Computed values

PBEsol run on orthorhombic H₆PtSr₂ (space group Cmce) finished: atomic volume = 11.6 Å³ per atom
PBEsol run on orthorhombic C₃Nb₃Ta (space group Cmcm) finished: atomic volume = 12.3 Å³ per atom
PBEsol run on α-OsP₄ finished: atomic volume = 15.3 Å³ per atom
PET-MAD-S 1.6 (machine-learned potential) run on triclinic S₂Sc₃Se₃SiY₃ (space group P1) finished: atomic volume = 21.5 Å³ per atom
r2SCAN+rVV10 run on Zr8N2O (space group C2/m) finished: atomic volume = 17.4 Å³ per atom
PET-OMat-S (machine-learned potential) run on ScAgTe2 (space group P-421m) finished: atomic volume = 26.9 Å³ per atom
PBEsol run on trigonal F₆Li₂Sn (space group P321) finished: atomic volume = 11.5 Å³ per atom
r2SCAN+rVV10 run on Cu2Te (space group Cmcm) finished: atomic volume = 19.4 Å³ per atom